First-principles data

Within r²SCAN, RuCo3 [P-6m2] is found to have a highest phonon frequency of 282 cm-1, a mean phonon frequency of 185 cm-1, a Debye temperature of the mean phonon frequency of 356 K, a widest phonon gap of 0 cm-1 and a zero point energy of 34.5 meV/atom.